We ran PBEsol on S-for-W substitution at the (211) twin boundary in C11b WSi2 (one solute atom per 0.85 nm²) (remark: not checked against measurements; the solute relaxes over 1 Å off that site) and found that its segregation energy at the most stable site, relative to a substitutional site in bulk WSi2 (negative = favorable segregation) is -2.12 eV.